{"formula": "amorphous gallium-zinc oxide (1:1 Ga:Zn)", "case": "O atom (bonded to 3 Ga; 3.38 Å from the defect) at an O vacancy (charge 0; the missing O was bonded to 3 Ga; nearest metals Ga at 1.6 Å, Ga at 1.7 Å, Ga at 2.4 Å, Zn at 3.0 Å and Zn at 3.4 Å)", "xc": "r²SCAN", "remark": "such values missed their lab check; a learned potential made the glass", "quadrupole coupling C_Q of ¹⁷O [MHz]": 5.23, "field-gradient asymmetry η": 0.47}
{"formula": "GaP (gallium(III) phosphide)", "case": "bromine interstitial defect, in the most stable geometry along its diffusion pathway", "xc": "HSE06", "remark": "not checked against measurements", "relaxation volume (charge +1, Fermi level at the valence band top) [Å³]": 28.0, "relaxation volume (charge +1, Fermi level at the conduction band bottom) [Å³]": 24.8}
{"formula": "hydroxylated α-Al2O3(0001) substrate with 5.1 × 10¹⁴ terminal and 5.1 × 10¹⁴ bridging OH groups per cm²", "case": "N atom (in C2H8N, which has no bond to the surface; bonded to 2 H and 2 C; donating 2 H bonds to O) of reacted HNMe2 (turned into C2H8N (with H from the slab, with no bond to the surface)), adsorbed at an areal density of 0.73/nm²", "xc": "PBEsol ΔSCF on r2SCAN+rVV10 geometries", "remark": "not checked against measurements; other products may be lower", "core-level N 1s binding-energy shift (relative to N bonded to H and 2 C in gaseous HNMe2) [eV]": 2.45}
{"formula": "reaction Ni(CH3CH(CH2)NC(CH3)NCH(CH3)CH3)* → Ni* + CH3CH(CH2)NC(CH3)NCH(CH3)CH3* on Ni/Si-terminated NiSi(010) (axes b < a < c)", "xc": "harmonic transition-state theory on optB88-vdW//rev-vdW-DF2", "remark": "the same calculation in rev-vdW-DF2 missed its lab check on barriers; the barrier may be too low, as DFT didn't follow the whole path", "log10 of the forward rate constant in s⁻¹ (200 °C)": 0.6, "log10 of the forward rate constant in s⁻¹ (300 °C)": 2.7, "log10 of the forward rate constant in s⁻¹ (400 °C)": 4.2, "log10 of the backward rate constant in s⁻¹ (300 °C, per site at unit coverages)": 2.5}
{"formula": "amorphous indium-zinc oxide (2:1 In:Zn)", "case": "In atom (bonded to 5 O; 3.21 Å from the defect) at an O vacancy holding two H (charge +2; as one H on metal and a hydroxyl; the missing O was bonded to 3 In and 1 Zn; nearest metals In at 2.1 Å, In at 2.1 Å, In at 2.6 Å, Zn at 2.9 Å and In at 3.2 Å)", "xc": "r²SCAN", "remark": "such values missed their lab check, which had only other elements; a learned potential made the glass", "quadrupole coupling C_Q of ¹¹⁵In [MHz]": 224, "field-gradient asymmetry η": 0.59}
{"formula": "HfSSe over ZrS2 (S, Hf and Se planes from the bottom up) at the AbC AcB/AbC BaC midpoint stacking", "case": "stacking written from the bottom layer up, anion sites capitalized, lattice mismatch fully accommodated by strain", "xc": "LDA", "remark": "not checked against measurements", "energy relative to AbC AcB stacking [meV per unit cell]": 11.34, "interlayer spacing between the facing atomic planes [Å]": 2.956, "electrostatic potential step (vacuum above minus below) [mV]": -2.0}
{"formula": "rutile SnO2", "sg": "P42/mnm", "case": "Al on Sn's site next to Al on Sn's site, charge -1, spin 1/2, about Cs symmetry, nucleus: O with 1 Al at 1.97 Å and 2 Sn at 2.07 to 2.08 Å, 2.79 Å from the atom with the most spin, mean of 2 alike", "xc": "r2SCAN on HSE06 geometries", "quadrupole coupling eQVzz/h of ¹⁷O [MHz]": 5.74, "net spin on the atom (in its Voronoi cell) [electrons]": 0.035}
{"formula": "reaction Al(CH3)3* → Al(CH3)2* + CH3* on Al/Cu-terminated θ-CuAl2(101)", "xc": "rev-vdW-DF2", "remark": "this method missed its lab check; it probably has a faster way to split", "activation barrier from the adsorbed reactant [eV]": 0.02, "energy of the transition state relative to the gas-phase reactant [eV]": -0.85}
{"formula": "Ru2Si", "sg": "Pnma", "case": "free-standing 0.87 nm diameter [100] nanowire, wire stoichiometry Ru16Si8, 24 atoms in the 1D unit cell", "xc": "RPBE on rescaled r2SCAN geometries", "remark": "not checked against measurements; partly reconstructed from the ideal cut", "excess energy over the bulk crystal (0 K) [eV/atom]": 0.845, "excess energy per nominal surface area (0 K) [J/m²]": 2.21}
{"formula": "the gas-phase protolysis SiHCl3 + HBr → SiBrCl3 + H2", "xc": "ωB97M-V//ωB97X-D3(BJ)", "remark": "this method missed its lab check on activation energies", "activation enthalpy at 298 K (from separated reactants, singlet path) [kJ/mol]": 177.5}
{"formula": "one added water molecule (whole or as two hydroxyls) in amorphous Ga-Zn oxide (Ga:Zn = 2:1)", "case": "mean over sites beside voids", "xc": "HISS", "remark": "a learned potential made the glass; not checked against measurements, and a related check on crystals missed", "energy as two hydroxyls less that as the whole molecule [eV]": -0.28}
{"formula": "bare Rh(111)", "case": "surface Rh atom (bonded to 9 Rh, and to Ga of the adsorbate; level with the adsorbate-free surface's top heavy atom; one of 2 alike) beside reacted GaCl3 (split into ClGa (on Rh) and 2 × Cl (on Rh)), coverage 1.01 per nm²", "xc": "r2SCAN+rVV10", "remark": "other products may be lower", "shortest bond length Rh-Rh [Å]": 2.62, "longest bond length Rh-Rh [Å]": 2.77, "bond length Rh-Ga (to the adsorbate) [Å]": 2.42}
{"formula": "GaAs (gallium(III) arsenide)", "case": "pair made of a boron substitutional on gallium and an oxygen substitutional on arsenic, charge -1, Cs symmetry, local vibrational mode: the 3rd highest of 4", "xc": "HSE06 at r2SCAN's lattice", "harmonic wavenumber (64-site cell, one k-point) [cm-1]": 462}
{"formula": "Ta(110) with 0.8 Cl/nm² on the terrace", "case": "etch step *TaCl2 + *Cl → TaCl3(g) (the Ta is an adatom, and takes Cl from the terrace), cell area 1.23 nm²", "xc": "rev-vdW-DF2//r2SCAN+rVV10", "remark": "not checked against measurements; a structure isn't fully relaxed; its electronic state is in doubt", "reaction energy (to the adsorbed products, before desorption) [eV]": 0.57, "desorption energy of the gaseous product [eV]": 4.75}
{"formula": "Ge(100)-(2×1) with one OH and one H on each dimer (OH all on the same side of the row) and adsorbed SiF4", "case": "adsorbed as the whole molecule, 0.78 per square nanometre", "xc": "ωB97M-V//r2SCAN+rVV10", "remark": "not checked against measurements", "adsorption energy (negative if bound) [eV]": -0.68}
{"formula": "surface reaction IrF6(ads) → IrF5(ads) + F(ads) on Al/Ir-terminated IrAl(110) initially covered with CH3CH(CH2)CH3 at 2.9 per nm²", "case": "A = 1.02 nm²", "xc": "r2SCAN+rVV10//rev-vdW-DF2", "remark": "the same calculation in rev-vdW-DF2 missed its lab check on clean surfaces' barriers; any barrier to entering the layer is left out", "energy of the transition state relative to the gas-phase reactant [eV]": -5.62}
{"formula": "the reactant complex of the gas-phase protolysis Cu(iPr-amd) + (CH3)2NNH2 → Cu(CH3N(CH3)NH) + HiPr-amd", "case": "singlet; HiPr-amd: N,N'-diisopropylacetamidine, iPr-amd: N,N'-diisopropylacetamidinate", "xc": "ωB97M-V//ωB97X-D3(BJ)", "remark": "not checked against measurements", "enthalpy at 298 K relative to the separated reactants [kJ/mol]": -129.7}
{"formula": "reaction Ir(hfac)(CO)2(g) + chd(g) → Ir(s) + 7/6 C6H6(g) + 2 CF3CHO(g) + 2 CO(g)", "case": "chd: 1,3-cyclohexadiene, hfac: hexafluoroacetylacetonate", "xc": "optB88-vdW//rev-vdW-DF2", "remark": "this method missed its lab check, putting depositions too far uphill", "electronic reaction energy [eV]": 1.83, "reaction free energy with each gas at 1 bar (200 °C) [eV]": -0.90, "reaction free energy with each gas at 1 bar (300 °C) [eV]": -1.41, "reaction free energy with each gas at 1 bar (400 °C) [eV]": -1.92}
{"formula": "HfZrO4", "sg": "Pc", "case": "Ta on Hf's site, polar orthorhombic phase, Hf and Zr in alternate (001) planes, charge 0, spin 1/2, about C1 symmetry", "xc": "DD-PBE0 on HSE06 geometries", "net spin on all the Hf atoms [electrons]": 0.01, "net spin on all the O atoms [electrons]": 0.23, "net spin on all the Ta atoms [electrons]": 0.68, "net spin on all the Zr atoms [electrons]": 0.07}
{"formula": "4H-silicon carbide", "case": "aluminum interstitial defect, 4H structure, net charge +1", "xc": "HSE06", "remark": "from a small supercell, whose images affect the defect strongly", "distance from Al to C (the nearest C) [Å]": 1.83, "stretching force constant between Al and C (the nearest C) [eV/Å²]": 17.4, "distance from Al to C (the 2nd nearest C) [Å]": 1.87, "stretching force constant between Al and C (the 2nd nearest C) [eV/Å²]": 14.2, "distance from Al to C (the 3rd to 4th nearest C) [Å]": 1.96, "stretching force constant between Al and C (the 3rd to 4th nearest C) [eV/Å²]": 7.7}
{"formula": "gas-phase dissociative electron attachment e⁻ + SiCl3(hmds) → SiCl2(hmds) + Cl⁻", "case": "hmds: bis(trimethylsilyl)amido", "xc": "r2SCAN-D4//ωB97X-D3(BJ)", "remark": "not checked against measurements", "thermochemical threshold energy at 0 K [eV]": 0.92}
{"formula": "InP (indium(III) phosphide)", "case": "pair made of phosphorus on the indium site and phosphorus on the indium site, charge -1, spin 1/2, about C1 symmetry, nucleus: In with 4 P at 2.56 to 2.57 Å, 4.45 Å from the atom with the most spin", "xc": "PBEsol on HSE06 geometries", "remark": "this charge is never the stable one", "net spin on the atom (in its Voronoi cell) [electrons]": 0.029}
{"formula": "amorphous gallium-zinc oxide (5:1 Ga:Zn)", "case": "O atom (bonded to 2 Ga and 1 Zn; 2.71 Å from the defect) at an O vacancy holding one H (charge -1; as H on metal; the missing O was bonded to 3 Ga; nearest metals Ga at 1.6 Å, Ga at 2.1 Å, Ga at 2.2 Å, Zn at 3.2 Å and Ga at 3.6 Å)", "xc": "LAK on r2SCAN geometries", "remark": "such values missed their lab check; a learned potential made the glass; metals trap two of the electrons", "quadrupole coupling C_Q of ¹⁷O [MHz]": 5.43}
{"formula": "hexagonal lanthana", "sg": "P-3m1", "case": "pair made of a hafnium substitutional on lanthanum and a zirconium substitutional on lanthanum, charge +1, spin 1/2, about Cs symmetry, nucleus: Zr with 5 O at 2.05 to 2.16 Å, part of the defect and with the most spin", "xc": "r2SCAN on HSE06 geometries", "remark": "this charge is never the stable one", "net spin on the atom (in its Voronoi cell) [electrons]": 0.172}
{"formula": "a 4-atom Mg cluster on Ru(0001), with a full layer of H in fcc hollows", "case": "unreacted with the surface", "xc": "PBEsol", "remark": "the same calculation in r2SCAN+rVV10 missed its lab check", "energy of the heaped or upright form less the flat-lying form [eV]": 1.06}
{"formula": "interstitial O near the interface of SiO2 on the polar faces of 4H-SiC (model 3)", "case": "5.6 Å into the 4H-SiC from interface 1, the Si face, (0001), of 4H-SiC against SiO2, bonded to 1 C + 2 Si at charge +2, bonded to 4 Si at charge -2", "xc": "HSE06", "remark": "one site in one model; one charge is only metastable; its depth differs with its charge; this method missed its lab check", "vertical level above valence band of 4H-SiC (charge +2 to +1) [eV]": 0.22, "relaxation energy after the vertical transition (charge +2 to +1) [eV]": 0.47, "mass-weighted displacement ΔQ between the charge states (+2/+1) [amu^½ Å]": 0.9}
{"formula": "α-antimony(III) telluride", "case": "barium substitutional on antimony", "xc": "r2SCAN+rVV10 with HSE06 band edges + a hydrogenic model with r2SCAN's band mass", "remark": "an unsure finite-size correction; spin-orbit coupling matters here, and is left out; this method missed its lab check", "transition level above valence band (0/-1) [eV]": 0.00, "transition level below conduction band (0/-1) [eV]": 0.43}
{"formula": "the third transition state in the aqueous cleavage of the Si-O bond of Si((CH2)3NH2)(OH)2-OSiH3 (a cluster model of a low-k film or a silane's monolayer) by acid hydrolysis with H3O⁺", "case": "3 further explicit waters, etchant at 1 mol/L, associative path; at this point: Si-O breaks and H transfer", "xc": "ωB97M-V/SMD//B3LYP-D4", "Si-O Wiberg bond order (bond to the leaving group)": 0.41, "intrinsic atomic orbital charge on the central Si [e]": 1.75, "intrinsic atomic orbital charge on the leaving O [e]": -0.93}
{"formula": "2-atom Re cluster on θ-TaN(0001) terminated by one monolayer of NH in the next N positions", "case": "putative global minimum, unreacted with the surface", "xc": "PBEsol", "remark": "the same calculation in r2SCAN+rVV10 missed its lab check; rests on an intact structure that is metastable against reacting with the surface; an idealized termination", "binding energy per atom against isolated adatoms (positive if bound) [eV]": 0.60, "energy to detach one atom as an isolated adatom [eV]": 1.19, "energy per atom relative to the bulk metal [eV]": 4.12, "binding energy per atom against free atoms (positive if bound) [eV]": 4.67}
{"formula": "amorphous In-Ga-Zn oxide (In:Ga:Zn = 2:1:1)", "case": "O atom (bonded to 2 In and 1 Ga; 3.22 Å from the defect) at an O vacancy with one H 2.9 Å away (charge -1; as H on metal; the missing O was bonded to 2 In, 1 Ga and 1 Zn; the metals nearest to the vacant site are Ga at 1.6 Å, In at 1.9 Å, Zn at 2.3 Å, In at 2.3 Å and Zn at 3.0 Å)", "xc": "r²SCAN", "remark": "not checked against measurements; a learned potential made the glass; it may ionize in a larger cell; metals trap two of the electrons, and in HSE06 such forms are almost never as stable as charge +1; without the cell's charged background, about 0.2 eV higher per unit of positive charge; with the core hole its sign may differ", "initial-state O 1s binding-energy shift (relative to its element's mean in the defect-free film) [eV]": -0.11, "initial-state O 1s binding-energy shift (relative to the same atom without the defect) [eV]": -0.02}
{"formula": "fluorinated rutile GeO2(110) slab with a terminal F density of 5.6 nm⁻² and a bridging F density of 5.6 nm⁻²", "case": "etch step *GeF2 + *O + HF(g) + HF(g) → *GeF2-F + *O-H + HF(g) (HF splitting its H-F bond over GeF2 and O, with a second HF as the proton's relay), Ge site with starting neighbours O 1.84, O 1.84, O 1.86, O 1.86, F 1.92, F 1.92 Å, cell area 1.07 nm²", "xc": "r2SCAN+rVV10", "remark": "not checked against measurements; other bonds change too; sensitive to the slab's thickness; the product isn't quite the equation's", "reaction energy (from the separated reactants to the separated products) [eV]": 1.29, "reaction energy (from the separated reactants to the adsorbed products, before desorption) [eV]": 0.87, "desorption energy of the gaseous product [eV]": 0.42}
{"formula": "Pca2₁ ZrO2 with Al on 6.25% and Ta on 6.25% of the cation sites", "case": "(001) film, 0% biaxial strain, Zr28Al2Ta2O64 SQS cell, homogeneous polarization switching via Pbcm with O crossing the cation planes", "xc": "r²SCAN", "remark": "not checked against measurements", "switching barrier [meV per formula unit]": 151.1, "energy of the reversed state relative to the start, with the dopants left in place [meV per formula unit]": 1.3, "spontaneous polarization (half the charge switched along c) [μC/cm²]": 77.8}